Compound  Space group  Functional  net magnetization [μB per atom]
magnesium zirconium nitride Mg4ZrN4  P-1, No. 2  r2SCAN  0.00
lithium zinc molybdenum oxide Li2Zn2Mo3O12  Pnma, No. 62  r2SCAN+U  0.00